First-principles data

Within RPA, dhcp La (P6₃/mmc) (r²SCAN-relaxed geometry) is found to have a bulk modulus of 28 GPa. In experiments on La (P63/mmc), the bulk modulus is 26.6 GPa (298 K).